First-principles data

We ran r2SCAN+rVV10 shifted to the HSE06 gap on triclinic C₁₄H₁₅N₅S₂ in P1̄, no. 2 and found that its refractive index at 589 nm in a direction 23° from the a axis is 1.74, its refractive index for 589 nm light polarised at an angle of 41° to the b-axis is 1.96 and its refractive index for 589 nm light polarised at an angle of 52° to the b-axis is 2.19.